crystal	symmetry	case	functional	remark	result
smooth, adsorbate-free (310)-oriented BCC Mo surface	-	(1×1) surface cell	LAK + Boltzmann transport	the same calculation in r2SCAN missed its lab check	diffusivity of surface scattering, 1 - p (0 if perfectly specular) 0.558; direction-averaged (ρ − ρ_bulk)·d per surface of a thick film 7.22 μΩ cm nm; surface-scattering contribution to the resistivity–thickness product per surface, thick-film limit, current along [001] 8.10 μΩ cm nm; surface-scattering contribution to the resistivity–thickness product per surface, thick-film limit, current along [1-30] 6.35 μΩ cm nm; diffuse fraction (1 − p) for the unrelaxed atomic positions, 0 for mirror-like reflection 0.575; surface-scattering contribution to the resistivity–thickness product per surface, thick-film limit, for fully diffuse scattering (p = 0) 12.94 μΩ cm nm
24.7° [110] asymmetric tilt grain boundary (-6 6 5)/(-7 7 1) in fcc Cu	-	-	PBEsol + Landauer transport	the same calculation in r2SCAN missed its lab check; a lower structure may exist; may depend on the cell's size; may not be converged	area-specific resistance 0.222 fΩ m²; mean reflection coefficient for electrons arriving from the (-6 6 5) grain 18.1 %; mean reflection coefficient for electrons arriving from the (-7 7 1) grain 22.4 %; Landauer conductance per unit area 0.9094 ×10¹⁵ S/m²
isolated system of one neutral molybdenum atom and one neutral cadmium atom	-	lowest state identified, atoms colliding head-on, vs. initial relative kinetic energy	scalar-relativistic ωB97M-V	not checked against measurements	r_min at 1000 eV 0.697 angstrom; r_min at 3000 eV 0.4947 angstrom
adsorbed CF3 on the Si0.5Ge0.5(100)-2×1 surface with singly H-terminated dimers (one H per dimer atom)	-	molecular adsorption, coverage 0.82 nm⁻²	r2SCAN+rVV10	one random arrangement of the alloy; at best metastable, as a reacted form is lower in r2SCAN+rVV10; a bond of the surface opens	sum of the net atomic Bader charges over the adsorbate -0.79 e; adsorbate-induced shift of the vacuum level 0.29 eV; absolute value of the Hirshfeld magnetic moment on the adsorbate 0.00 μ_B
amorphous indium gallium zinc oxide with an atomic ratio of In:Ga:Zn = 2:1:2	-	91 O atoms, defect-free, melt-quenched sample 3	DFT-r2SCAN	not checked against measurements; a learned potential made the glass	SD over atoms of the O 1s chemical shift (initial state) 0.32 eV; lowest initial-state O 1s BE shift relative to the site average -0.75 eV; largest upward shift of the O 1s core-level binding energy from its site-averaged value (initial-state model) 0.59 eV
the reaction TiCl* → Ti* + Cl* on Al-terminated γ-TiAl(110)	-	-	RPBE//rev-vdW-DF2	may include the slab's own magnetism	transition-state energy relative to the adsorbed reactant 1.03 eV
gaseous BiH3	-	name: bismuth trihydride	ωB97M-V//ωB97X-D3(BJ)	the ion is at best metastable	bismuth 6p content of the orbital containing the added electron in the relaxed negative ion 48 %; hydrogen 1s content of the orbital containing the added electron in the relaxed negative ion 37 %; proportion of the additional electron's orbital in the relaxed negative ion not described by the free atoms' occupied shells 12 %; RMS orbital radius of the additional electron in the relaxed negative ion 2.5 angstrom
Ir	Fm-3m	(111) equi-biaxial tensile straining with free Poisson relaxation perpendicular to the plane	RPBE	past the first instability in r2SCAN	average in-plane true stress at 8% biaxial strain 35.0 GPa; average in-plane true stress at 10% biaxial strain 38.1 GPa; average in-plane true stress at 12% biaxial strain 39.5 GPa; average in-plane true stress at 13% biaxial strain 39.7 GPa; average in-plane true stress at 14% biaxial strain 39.6 GPa; average in-plane true stress at 16% biaxial strain 38.2 GPa
reaction Rh(MeCp)* + H* → Rh* + MeCpH* on Rh(211)	-	MeCpH: 1-methylcyclopentadiene	rev-vdW-DF2	the saddle is only one stage's, and another may be higher; the barrier may be too low, as DFT didn't follow the whole path; DFT didn't follow the whole path	rhodium-carbon distance in the activated complex (bond being broken) 3.25 angstrom; C-H separation at the saddle point for the nascent bond 1.14 angstrom; ν‡ (magnitude of the imaginary frequency, fixed slab) 71 cm^-1; Bader charge on the adsorbate in the transition state (net) -0.19 e; ZPE difference between transition state and initial state 0.06 eV
single B_Si defect in the first atomic layer of Co/Si-terminated CoSi(100)	-	-	BEEF-vdW on rescaled rev-vdW-DF2 geometries	the same calculation in rev-vdW-DF2 missed its lab check on pure metals	segregation energy relative to the equivalent site 4.4 Å below the surface (negative if this site is favored) -0.22 eV
β-Si3N4	-	S_i migration, path: the lowest for long-range travel along one line, charge -2	DFT-HSE06	not checked against measurements	diffusion energy barrier 0.13 eV
hexafluorobutadiene adsorbed on a free monolayer of WSe2	-	coverage 0.66 per nm², intact	r2SCAN+rVV10	-	shortest nonbonded C···Se distance between adsorbate C and surface Se 3.48 angstrom
SiO2 with an amorphous structure	-	one N2 molecule, static geometry at the minimum-energy site of one simulation cell, centre 3.06 Å from the closest atom of the guest-free glass, closest contact N···O = 2.97 Å	r2SCAN+rVV10	a learned potential made the glass	highest harmonic frequency of the guest (host atoms fixed) 2490 cm^-1; rigid-host harmonic frequency ω of guest mode 2 (in descending order of frequency) 130 cm^-1; harmonic wavenumber ν̃ of the 3rd highest guest mode in a rigid glass matrix 120 cm^-1; guest harm. vib. freq. (4th highest, glass fixed) 110 cm^-1; guest harm. vib. freq. (5th highest, glass fixed) 90 cm^-1; guest harm. vib. freq. (6th highest, glass fixed) 50 cm^-1
fragmentation of an isolated Mg(SiH3)2 molecule into Mg(SiH3)⁻ and SiH3 upon electron attachment	-	-	CCSD(T)//ωB97X-D3(BJ)	not checked against measurements	0 K thermochemical threshold energy 1.23 eV
K2Cs	P63/mmc	after r2SCAN structural relaxation	DFT-PBEsol	-	specific Sharvin conductance, (0001) plane 0.204 ×10¹⁵ S/m²; specific Sharvin conductance, (10-10) plane 0.189 ×10¹⁵ S/m²; specific Sharvin conductance, (11-20) plane 0.189 ×10¹⁵ S/m²; specific Sharvin conductance, (10-11) plane 0.201 ×10¹⁵ S/m²
polar orthorhombic (Pca21) HfO2 with Ce on 6.25% of the cation sites	-	(111) film at +2% biaxial strain, one quasi-random Hf30Ce2O64 cell	DFT-PBEsol	not checked against measurements	orientationally averaged static dielectric constant, clamped cell 26.2; low-frequency dielectric constant along the growth direction at constant strain 24.4; orientationally averaged ε_∞ 5.31; static dielectric constant for E ∥ a (long axis), clamped cell 22.4; constant-strain static dielectric constant, b-axis component 28.9; static k value along the polar c axis at fixed strain 27.2
intermediate complex in the gas-phase addition reaction of MoO2I2 with BH3 giving MoH(O)(BH2O)I2	-	singlet, both breaking and forming bonds present	PW6B95-D3(BJ)//ωB97X-D3(BJ)	not checked against measurements	H(298 K) − ΣH(free reactants, 298 K) -95.7 kJ/mol
monoclinic ZrO2, space group P21/c, doped with yttrium (6.25% of cation sites) and containing 1.56% compensating oxygen vacancies	-	epitaxially strained to the (001) plane of the polar phase at -1% biaxial strain, in its own lowest-energy orientation, single Zr30Y2O63 SQS	DFT (LDA)	not checked against measurements	shortest pseudocubic lattice parameter 4.981 angstrom; intermediate axis length of the pseudocubic unit cell 5.168 angstrom; longest edge of the pseudocubic cell 5.309 angstrom
the reaction CH2CHCHCH* → CHCHCHCH* + H* on N/Ti-terminated TiN(100)	-	-	rev-vdW-DF2	not checked against measurements	reaction energy with each species adsorbed separately 1.08 eV
GaN	F-43m	tellurium replacing nitrogen at the intrinsic stacking fault on the (111) plane, defect charge of +1	PBEsol on r2SCAN geometries	not checked against measurements	dopant segregation energy at the site closest to the fault plane, taken from the side of the polar fault with the lower dopant energy, negative values meaning segregation is favored 0.177 eV; minimum segregation energy over sites near the planar fault, for the side of the polar fault on which the defect has the lower energy, negative if bound to the fault -0.060 eV
clean (11-20)-oriented GaN surface	-	neutral O atom on N's site, A = 1.14 nm² per surface cell	r2SCAN+rVV10	the dopant has lost some of that site's bonds	Bader charge of the O atom (in the second atomic layer) -1.35 e
Ge–Si bond cleavage in GeH(OH)2-SiH3 (a cluster model of SiGe) by F⁻ in aqueous solution	-	microsolvated by 3 extra waters, 1 mol/L etchant, associative route	PBE0-D3(BJ)/SMD//B3LYP-D4	this method missed its lab check; ωB97M-V's barriers for Ge and SiGe are far above those from measured etch rates	largest free energy barrier at 25 °C measured from the reactants or any preceding minimum 128.9 kJ/mol; log10 of the Eyring rate constant per bond (s⁻¹) at 25 °C and 1 M etchant -9.8
a free-standing (101) film of 6 cation layers cut from rutile (P42/mnm) TiO2	-	2×1 cell, with 3 H2O taken up on each face per 50 Å² cell	LDA on r2SCAN+rVV10 geometries	not checked against measurements; sensitive to the arrangement of H	absolute value of the vacuum-level discontinuity across the film 0.07 eV
gas-phase dissociative electron attachment e⁻ + RhCp(CO)(py) → Rh(CO)(py)⁻ (rearranged) + Cp	-	py: pyridine	PBE0-D3(BJ)//ωB97X-D3(BJ)	not checked against measurements	0 K thermochemical threshold energy 1.66 eV